r²SCAN molecular dynamics gives one impact of a neutral 5 eV Cl atom on ML WS₂ (incident along the normal, on a line that passes 0.49 Å from S at the top and 1.42 Å from W 1.6 Å below the top, slab at 0 K) (remark: one trajectory, not a mean) a maximum depth d_max of Cl below the topmost host atom (negative above it) of -1.33 Å, a r_min(projectile–S) over the trajectory of 1.72 Å, a r_min(projectile–W) over the trajectory of 3.19 Å, an energy of the most energetic S recoil in the target of 2.16 eV and an energy of the most energetic W recoil in the target of 0.65 eV.